Computed values

wurtzite GaN (P63mc), Sc on Ga's site next to a vacancy of Ga, in its lowest form at each charge
functional: DD-r²SCAN
remark: not checked against measurements
transition level ε(-1/-2) measured from the VBM: 2.14 eV
∂(ε(-1/-2) − E_VBM)/∂P: 3 meV/GPa
pressure derivative of the (-1/-2) level depth below the conduction-band minimum: 35 meV/GPa

h-boron nitride (P63/mmc, hexagonal), O-vacancy pair (O_N–v_B), at the measured lattice, charge -1, spin 1/2, about C2v symmetry, nucleus: B with 3 N at 1.40 to 1.49 Å, 1.4 Å from the atom with the most spin, mean of 2 alike
functional: r²SCAN on HSE06 geometries
e²qQ/h for ¹¹B: 3.44 MHz
spin-up minus spin-down electron count in the atom's Voronoi cell: 0.010 electrons

interstitial nitrogen just below the silicon-terminated (112) surface of tetragonal WSi2, weakest-bound N at 9.7 atoms/nm² (8/cell), most stable subsurface site at depth ≤ 2.15 Å, others still adsorbed
functional: rev-vdW-DF2
remark: the layer reconstructs the surface, and other reconstructions may be lower
N height above the topmost atoms of the clean surface: -1.11 Å
N–Si nearest-neighbour distance: 1.80 Å
N–W nearest-neighbour distance: 2.16 Å
distance d_N–N to the nearest neighbouring N of the overlayer: 2.49 Å
AIM atomic charge q_N: -1.88 e

α-cristobalite SiO2(101) slab bearing 4.9 single silanols (≡Si-OH) per square nanometer of surface, band of the Si-O stretch of OH bonded to Si (mixed with the bend of OH bonded to Si; motion of the slab's own bonds; one mode per cell) at the reacting site after the step O-MoOCl3* + H2S → O-MoOCl2(SH)* + HCl (earlier: MoOCl4 binds at O-H and loses Cl as HCl), 1.6 nm² supercell
functional: rev-vdW-DF2
remark: the product may have lower forms
average bond length for the stretching mode: 1.643 Å

gas-phase reaction Ta((CH3)3CN)(N(CH3)2)3 + SiH2Cl2 ⟶ Ta(SiH2ClNC(CH3)3)(N(CH3)2)3Cl, an addition
functional: PW6B95-D3(BJ)//ωB97X-D3(BJ)
remark: not checked against measurements
reaction enthalpy ΔH_r (298 K): -114.6 kJ mol⁻¹

YF3(010) with one added YF3 unit, reaction Y* + F* + Hhfac(g) → Y(hfac)* + HF(g) at the added Y atom (originally bonded to 6 F), 1.66 nm² cell
functional: ωB97M-V//r²SCAN+rVV10
remark: not checked against measurements
reaction energy of the ligand's uptake: -0.62 eV

reactant complex of the protolysis reaction MoOF4 + CH3CH(CH3)OH → MoO(CH3CH(CH3)O)F3 + HF in the gas phase, spin-zero state
functional: r²SCAN-D4//ωB97X-D3(BJ)
remark: not checked against measurements
298 K enthalpy referenced to the isolated reactants: -79.1 kJ mol⁻¹

an O vacancy with added 2 H near the interface of Al2O3 on GaN(0001), 4.8 Å into the amorphous Al2O3 from interface 1, the Ga face, (0001), of GaN against Al2O3
functional: HISS
remark: one site in one model; a lower state of another sort isn't counted; a lower structure may be missing; not checked against measurements
passivation energy referenced to molecular H2 (negative = exothermic, E_F at mid-gap of GaN): -1.57 eV

Sc–N bond cleavage in ScCl2(H2O)-NHSc(OH)2(H2O) (a cluster model of ScN) by OH⁻ in aqueous solution, 3 extra explicit H2O, [etchant] = 1 M, hydrolysis pathway
functional: ωB97M-V/C-PCM//B3LYP-D4
remark: this method missed its lab check; includes the metal's uptake of water; the metal may hold too few waters; forms with a further bridge, which can be much lower, were left out
reactant-complex free energy at 25 °C, referenced to the free reactants: -173.4 kJ mol⁻¹
relative free energy of the transition state with respect to the separated reactants, Sc-N scission and H transfer at 25 °C: -110.1 kJ mol⁻¹
relative Gibbs energy of the post-reaction complex (25 °C, separated reactants as zero): -231.5 kJ mol⁻¹

polar Pca2₁ phase of HfO2 with 6.25 cat.% Ca and compensating vacancies on 3.12% of O sites, (001) layer under equibiaxial strain of 0%, one Hf30Ca2O62 special quasi-random cell, domain-wall-free polarization reversal through the tetragonal phase
functional: r²SCAN+rVV10
remark: the tetragonal structure is distorted
average volume per cation in the transition-state structure: 33.50 Å3
theoretical VBM–CBM gap (at the transition state): 4.36 eV

tetragonal SrTiO3(001) with TiO2 termination, initially bare, after exchange of 5.0 O/nm², each for 2 Cl, surface unit cell of 1.21 nm²
functional: HSE06//r²SCAN+rVV10
remark: a rebuilt layer, which a real surface needn't reach
vacuum potential energy step change from the unmodified surface, relative to the deep-slab potential: 0.92 eV

uncovered (111) face of aluminum, surface Al atom (bonded to 8 Al, and to Pt of the adsorbate; level with the adsorbate-free surface's top heavy atom) beside reacted Pt(MeCp)Me3 (split into C3H9Pt (on Al) and C6H7 (on Al)), 0.91 nm⁻² coverage
functional: r²SCAN on r²SCAN+rVV10 geometries
remark: other products may be lower
atoms-in-molecules (AIM) charge on Al in the ground state: 0.55 e
final-state Bader charge of Al, including the core-hole charge: -0.88 e